When cubic SrMn<sub>3</sub>Cr<sub>4</sub>O<sub>12</sub> (space group #204) is calculated with r2SCAN+U, the saturation magnetization is 1.34 T and the spin polarisation at the Fermi level is 100 %. We ran r²SCAN on monoclinic La<sub>8</sub>PtIn<sub>2</sub> (space group #12) and found that its bulk modulus K is 43 GPa.